First-principles data

We ran DFT-r2SCAN on Zr2Rh2BiSb in #6 and found that its avg. Bader vol. (Zr) is 15.2 Å^3, its avg. Bader vol. (Rh) is 22.1 Å^3, its avg. Bader vol. (Bi) is 27.5 Å^3 and its avg. Bader vol. (Sb) is 26.0 Å^3.
We ran DFT-r2SCAN on AcCrPoO6 in P-31c and found that its avg. Bader vol. (Cr) is 7.3 Å^3, its avg. Bader vol. (Ac) is 22.8 Å^3, its avg. Bader vol. (Po) is 12.5 Å^3 and its avg. Bader vol. (O) is 15.0 Å^3.
When PdPt3Si2 in Pmc21 is calculated with DFT-r2SCAN, the avg. Bader vol. (Pd) is 15.2 Å^3, the avg. Bader vol. (Pt) is 18.4 Å^3 and the avg. Bader vol. (Si) is 8.5 Å^3.
When BaAu2GaAl in #119 is calculated with DFT-r2SCAN, the avg. Bader vol. (Ba) is 26.1 Å^3, the avg. Bader vol. (Au) is 31.3 Å^3, the avg. Bader vol. (Ga) is 16.9 Å^3 and the avg. Bader vol. (Al) is 10.6 Å^3.
We ran DFT-r2SCAN on silver (Ag) in #229 and found that its avg. Bader vol. (Ag) is 17.4 Å^3.
We ran r²SCAN+rVV10 on AuGeSe3 in #12 and found that its avg. Bader vol. (Au) is 22.6 Å^3, its avg. Bader vol. (Ge) is 16.3 Å^3 and its avg. Bader vol. (Se) is 29.1 Å^3.
When ScMn2B6 in Immm is calculated with DFT-r2SCAN, the avg. Bader vol. (Sc) is 10.4 Å^3, the avg. Bader vol. (Mn) is 8.6 Å^3 and the avg. Bader vol. (B) is 8.5 Å^3.
We ran DFT-r2SCAN on ThIrIn5 in #123 and found that its avg. Bader vol. (Th) is 24.5 Å^3, its avg. Bader vol. (Ir) is 24.9 Å^3 and its avg. Bader vol. (In) is 23.6 Å^3.
We ran DFT-r2SCAN on Nb2Fe3Ir in #166 and found that its avg. Bader vol. (Nb) is 14.7 Å^3, its avg. Bader vol. (Fe) is 12.2 Å^3 and its avg. Bader vol. (Ir) is 20.0 Å^3.
When Sc2ZrRh5Ge2 in P4/mbm is calculated with DFT-r2SCAN, the avg. Bader vol. (Sc) is 10.9 Å^3, the avg. Bader vol. (Zr) is 13.2 Å^3, the avg. Bader vol. (Rh) is 20.1 Å^3 and the avg. Bader vol. (Ge) is 13.7 Å^3.
When LaPdPtGa in P-6m2 is calculated with DFT-r2SCAN, the avg. Bader vol. (La) is 21.5 Å^3, the avg. Bader vol. (Pd) is 20.8 Å^3, the avg. Bader vol. (Pt) is 24.2 Å^3 and the avg. Bader vol. (Ga) is 16.0 Å^3.
When La3CoTe in #62 is calculated with r²SCAN+rVV10, the avg. Bader vol. (La) is 26.4 Å^3, the avg. Bader vol. (Co) is 26.7 Å^3 and the avg. Bader vol. (Te) is 40.5 Å^3.
We ran DFT-r2SCAN on CsSb(AsO4)2 in #147 and found that its avg. Bader vol. (Cs) is 38.1 Å^3, its avg. Bader vol. (Sb) is 8.6 Å^3, its avg. Bader vol. (As) is 8.0 Å^3 and its avg. Bader vol. (O) is 16.5 Å^3.
We ran DFT-r2SCAN on BaMgPtGa2 in #44 and found that its avg. Bader vol. (Ba) is 26.0 Å^3, its avg. Bader vol. (Mg) is 7.5 Å^3, its avg. Bader vol. (Pt) is 32.5 Å^3 and its avg. Bader vol. (Ga) is 23.9 Å^3.
When hexagonal YGaO3 in #185 is calculated with DFT-r2SCAN, the avg. Bader vol. (Y) is 11.8 Å^3, the avg. Bader vol. (Ga) is 8.6 Å^3 and the avg. Bader vol. (O) is 13.7 Å^3.
When MnPt4Al3 in #166 is calculated with DFT-r2SCAN, the avg. Bader vol. (Mn) is 10.4 Å^3, the avg. Bader vol. (Pt) is 22.9 Å^3 and the avg. Bader vol. (Al) is 5.1 Å^3.